DFT results

Pd2Pt2GeSi3 in Pm, Al_Ge, substitution level 1/4 / PBEsol / substitution energy: -0.97 eV
InGa3Sb4 in R3m, (11-20) surface, 11.2 Å film / PBE0 / E_vac − E_VBM: 5.18 eV
Au2Ag5PdIn2 in Pm / PBE / DOS near E_F (about ±0.4 eV): 0.300 states/eV per atom
antimony(III) telluride, Vac_Sb^0 in a sheet, 35-site supercell, μ_Te at the Te-rich limit / WC (remark: doubtful: it includes the strain energy of another functional's geometry) / formation energy: 1.87 eV
rutile-type iridium dioxide, Fe_Ir, substitution level 1/8 / r2SCAN / DOS near E_F (about ±0.4 eV): 0.446 states/eV per atom / spin polarization P close to the Fermi level: 5.26 %
SiSSe in P3m1 / PBE+D3(BJ) / cell volume per atom: 19.3 Å3/atom
PbSiC2(11-20) slab in P3m1, film 5.1 angstroms in thickness / PW91 / γ_surf: 0.84 J/m2
SnCo2V(110) slab in Fm-3m, film 4.2 angstroms in thickness / LDA / DOS near E_F (about ±0.2 eV): 1.331 states/eV per atom / max. atomic spin moment m_s: 0.000 Bohr magnetons
Al2PAs in R3m, Cd_Al (next to 3 As and 1 P), substitution level 1/14 / PBEsol / substitution energy: 1.75 eV
SnSiO4 in P2 / SevenNet-0+D3(BJ) (machine-learned potential) / cell volume per atom: 14.8 Å3/atom
AlGaN2 in P3m1, Vac_Ga^0 (site 2 of 2), 32-atom supercell, elemental reference states / PBE / formation energy: 6.89 eV
SiSn in Imm2 / r2SCAN / formation enthalpy: 0.21 eV/atom
CdSbS2Br(010) slab in C2/m, film 7.8 angstroms in thickness / HSE06@PBE / CBM depth below vacuum: 3.94 eV
cattierite (cobalt disulfide), Vac_S^0, 24-site supercell, μ_Co at the Co-rich limit / PBEsol / formation energy: 0.71 eV
SnGe(010) slab in Imm2, slab thickness 13.1 Å, H-passivated / PBE / γ (relative to bulk and molecular H2): 0.411 J/m2
sodium tetrachlorobismuthate in C2/m, 2D sheet, 1-layer-thick film / PET-OMAD-S+D3(BJ) (machine-learned potential) / formation enthalpy: -1.28 eV/atom